First-principles data

Task: estimate the PBEsol+DMFT result for NbRuCu in I4mm.
Answer: largest long-lived d-shell local moment in the paramagnetic state 0.132 μ_B, largest instantaneous d-shell magnetic moment 1.708 μ_B and mass enhancement factor 1.158

Q: What does PBEsol+DMFT give for Cl substituting for C (site 1 of 2) in Ti8C4N3O in R-3m (1 in 8)?
A: The largest long-lived d-shell local moment in the paramagnetic state is 0.088 μ_B and the largest instantaneous d-shell magnetic moment is 1.515 μ_B.

Task: estimate the PBEsol+DMFT result for TiS3 in P21/m.
Answer: largest long-lived d-shell local moment in the paramagnetic state 0.000 μ_B and largest instantaneous d-shell magnetic moment 1.455 μ_B

Task: estimate the PBEsol+DMFT result for neutral lithium in an interstitial position (Li_i) in VSn4S5Se5 in P3m1 (45-atom cell) (remark: doubtful: the cells may differ in a second way, such as a distortion that only some of them made, so their differences needn't come from the stated change).
Answer: largest long-lived d-shell local moment in the paramagnetic state 1.734 μ_B and largest instantaneous d-shell magnetic moment 2.269 μ_B

Q: What does PBEsol+DMFT give for WFe4Zn in F-43m?
A: The largest long-lived d-shell local moment in the paramagnetic state is 0.919 μ_B and the largest instantaneous d-shell magnetic moment is 1.984 μ_B.

Task: estimate the PBEsol+DMFT result for Pr2CuO4 in I4/mmm.
Answer: largest long-lived d-shell local moment in the paramagnetic state 0.183 μ_B, largest instantaneous d-shell magnetic moment 0.757 μ_B and mass enhancement factor 1.632

Q: What does PBEsol+DMFT give for MnRuNiGa in F-43m?
A: The largest long-lived d-shell local moment in the paramagnetic state is 3.440 μ_B and the largest instantaneous d-shell magnetic moment is 3.630 μ_B.

Task: estimate the PBEsol+DMFT result for LaCoBN in P4/nmm.
Answer: largest long-lived d-shell local moment in the paramagnetic state 0.094 μ_B and largest instantaneous d-shell magnetic moment 1.407 μ_B

Q: What does PBEsol+DMFT give for WVS2Se2 in P1?
A: The largest long-lived d-shell local moment in the paramagnetic state is 0.360 μ_B and the largest instantaneous d-shell magnetic moment is 1.837 μ_B.

Task: estimate the PBEsol+DMFT result for antimony substituting for manganese (Sb_Mn) in Na2MnGeO4 in Pc (1 in 4).
Answer: largest long-lived d-shell local moment in the paramagnetic state 4.831 μ_B and largest instantaneous d-shell magnetic moment 4.849 μ_B

Task: estimate the PBEsol+DMFT result for the (11-20) SrRh2O6 surface in P-31m (7.8 Å film).
Answer: largest long-lived d-shell local moment in the paramagnetic state 0.375 μ_B, largest instantaneous d-shell magnetic moment 1.456 μ_B and mass enhancement factor 1.226

Q: What does PBEsol+DMFT give for the (001) Ca4Rh2Zn3 surface in C2/m (13.1 Å film)?
A: The largest long-lived d-shell local moment in the paramagnetic state is 0.018 μ_B, the largest instantaneous d-shell magnetic moment is 0.919 μ_B and the mass enhancement factor is 1.014.

Q: What does PBEsol+DMFT give for Ba2Fe2OS2F2 in I4/mmm?
A: The largest long-lived d-shell local moment in the paramagnetic state is 3.806 μ_B and the largest instantaneous d-shell magnetic moment is 3.834 μ_B.

Task: estimate the PBEsol+DMFT result for the (110) Cr3CAs surface in Cmcm (5.6 Å film) (remark: not the ground state).
Answer: largest long-lived d-shell local moment in the paramagnetic state 3.917 μ_B and largest instantaneous d-shell magnetic moment 4.073 μ_B

Task: estimate the PBEsol+DMFT result for Ba2TaNbO6 in Fm-3m.
Answer: largest long-lived d-shell local moment in the paramagnetic state 0.379 μ_B, largest instantaneous d-shell magnetic moment 1.584 μ_B and mass enhancement factor 1.291

Task: estimate the PBEsol+DMFT result for Zr substituting for In in CsCl-type RhIn in Pm-3m (12.5% Zr).
Answer: largest long-lived d-shell local moment in the paramagnetic state 0.088 μ_B and largest instantaneous d-shell magnetic moment 1.153 μ_B